| crystal | theory | remark | harmonic heat capacity (100 K) [J/(g K)] | harmonic heat capacity (150 K) [J/(g K)] | harmonic heat capacity (200 K) [J/(g K)] | harmonic heat capacity (250 K) [J/(g K)] | harmonic heat capacity (300 K) [J/(g K)] | harmonic heat capacity (400 K) [J/(g K)] |
|---|---|---|---|---|---|---|---|---|
| a-Si–N (60 at.% Si and 40 at.% N, density 2.742 g/cm³) | r2SCAN+rVV10 | a learned potential made the glass | 0.204 | 0.366 | 0.504 | 0.617 | 0.707 | 0.835 |
| a-Al0.76Ti0.24O1.62 | r2SCAN+rVV10 | a learned potential made the glass | 0.219 | 0.388 | 0.536 | 0.655 | 0.749 | 0.875 |